{"formula": "rhombohedral calcium carbodiimide", "sg": "No. 166", "case": "at 600 K", "xc": "DFT (r2SCAN)", "median phonon mean free path for heat conduction [nm]": 8.5, "thermal-conductivity-weighted median phonon group velocity [km/s]": 4.0, "median lifetime of heat-carrying phonons [ps]": 1.9}
{"formula": "rhombohedral Bi₂SrSe₄", "sg": "No. 166", "case": "at 300 K", "xc": "r2SCAN+rVV10", "median phonon mean free path for heat conduction [nm]": 25, "thermal-conductivity-weighted median phonon group velocity [km/s]": 1.5, "median lifetime of heat-carrying phonons [ps]": 16}
{"formula": "AlSiP3", "sg": "Pnma", "case": "at 300 K", "xc": "DFT (r2SCAN)", "median phonon mean free path for heat conduction [nm]": 57, "thermal-conductivity-weighted median phonon group velocity [km/s]": 4.3, "median lifetime of heat-carrying phonons [ps]": 12}
{"formula": "NiGe2", "sg": "Cmce", "case": "at 300 K", "xc": "DFT (r2SCAN)", "median phonon mean free path for heat conduction [nm]": 19, "thermal-conductivity-weighted median phonon group velocity [km/s]": 2.5, "median lifetime of heat-carrying phonons [ps]": 5.5}
{"formula": "hexagonal Ru₇Ta", "sg": "No. 187", "case": "at 600 K", "xc": "DFT (r2SCAN)", "median phonon mean free path for heat conduction [nm]": 11, "thermal-conductivity-weighted median phonon group velocity [km/s]": 2.4, "median lifetime of heat-carrying phonons [ps]": 5.4}
{"formula": "orthorhombic TaAgCs₂S₄", "sg": "No. 70", "case": "at 300 K", "xc": "r2SCAN+rVV10", "median phonon mean free path for heat conduction [nm]": 4.9, "thermal-conductivity-weighted median phonon group velocity [km/s]": 1.3, "median lifetime of heat-carrying phonons [ps]": 4.4}
{"formula": "tetragonal Sn₂PtFeNb₂", "sg": "No. 122", "case": "at 600 K", "xc": "DFT (r2SCAN)", "median phonon mean free path for heat conduction [nm]": 37, "thermal-conductivity-weighted median phonon group velocity [km/s]": 2.5, "median lifetime of heat-carrying phonons [ps]": 11}
{"formula": "CuGaGeS4", "sg": "I-4", "case": "at 300 K", "xc": "DFT (r2SCAN)", "median phonon mean free path for heat conduction [nm]": 140, "thermal-conductivity-weighted median phonon group velocity [km/s]": 2.7, "median lifetime of heat-carrying phonons [ps]": 54}
{"formula": "monoclinic Ag₂Y₂Te₃Se", "sg": "No. 8", "case": "at 300 K", "xc": "r2SCAN+rVV10", "median phonon mean free path for heat conduction [nm]": 20, "thermal-conductivity-weighted median phonon group velocity [km/s]": 1.6, "median lifetime of heat-carrying phonons [ps]": 11}
{"formula": "Y2TiVO6", "sg": "P21/c", "case": "at 600 K", "xc": "r2SCAN+U", "median phonon mean free path for heat conduction [nm]": 24, "thermal-conductivity-weighted median phonon group velocity [km/s]": 3.6, "median lifetime of heat-carrying phonons [ps]": 4.3}
{"formula": "rhombohedral RhYbSr₃O₆", "sg": "No. 167", "case": "at 600 K", "xc": "DFT (r2SCAN)", "median phonon mean free path for heat conduction [nm]": 14, "thermal-conductivity-weighted median phonon group velocity [km/s]": 2.9, "median lifetime of heat-carrying phonons [ps]": 4.0}
{"formula": "CsZr2(PO4)3", "sg": "R-3c", "case": "at 600 K", "xc": "DFT (r2SCAN)", "median phonon mean free path for heat conduction [nm]": 2.0, "thermal-conductivity-weighted median phonon group velocity [km/s]": 2.6, "median lifetime of heat-carrying phonons [ps]": 0.82}